Li2NiTiS4 in P2/m, -2% uniaxial strain along [001] by PBEsol → longest distance from Li to its first shell of neighbours 2.976 Å, mean transverse strain 0.658 %
HfTi2Nb3N6 in C2/m, +2% uniaxial strain along [001] by SevenNet-0 (machine-learned potential) → volume 11 Å³ per atom
ZrPt3Se5Te3 in P3m1 by PBE (remark: doubtful: it includes the strain energy of another functional's geometry) → formation energy -0.6 eV per atom
MgHg3O4 in P3m1 by r²SCAN (remark: without LO-TO splitting) → highest zone-center phonon frequency 599 cm⁻¹
ordered Sn0.25Ge0.75O2 in Pmmm, +3% biaxial strain in the (001) plane, other dimensions held by rigid-ion Morse (force field) → energy relative to the unstrained cell 36.14 meV/atom, mean in-plane stress, positive in tension 17.84 GPa
titanium monosilicide (TiSi) in Cmmm, -2.4% uniaxial strain along [001], other dimensions held by PBE → lowest optical phonon at the zone centre (negative if imaginary) 139.3 cm⁻¹
RhAgCu4 in Cm by PET-OMat-S (machine-learned potential) (remark: without LO-TO splitting) → highest zone-center phonon frequency 232 cm⁻¹
TiMoSe2S2 in P-6m2 by rev-vdW-DF2 (remark: doubtful: it includes the strain energy of another functional's geometry) → formation energy -1.0 eV per atom
ordered TiSSe0.25Te0.75 in Pm by r2SCAN+D3(BJ) → volume 23 Å³ per atom
carborundum (SiC) in Pm by WC → formation energy 0.6 eV per atom [expt.: SiC (3C, F-43m): formation enthalpy -62.7 kJ/mol (298 K)]
chalcopyrite LiInTe2 in I-42d, +3% biaxial strain in the (001) plane by SevenNet-l3i5 (machine-learned potential) → energy relative to the unstrained cell 5.080 meV/atom, mean in-plane stress, positive in tension 0.774 GPa
Ca3ZrSn2O9 in Cmmm by HSE06@PBE → calculated band gap 4.1 eV
AlPb in C2/m by PBEsol → lattice constant a 11.21 Å, lattice constant b 3.335 Å, lattice constant c 5.454 Å, density 8.119 g/cm³, mean distance to the nearest neighbour 2.978 Å, β of the conventional cell 110.0 °
barium indium oxide (Ba2In2O5) in Pmm2 by PBE → energy relative to the Ima2 structure 57.65 meV/atom
Cd in R-3m by r2SCAN+D3(BJ) (remark: doubtful) → mean Fermi velocity 15.21 10⁵ m/s
HfPtSi in F-43m by PBEsol → lattice constant a 6.036 Å, density 12.13 g/cm³, mean distance to the nearest neighbour 2.614 Å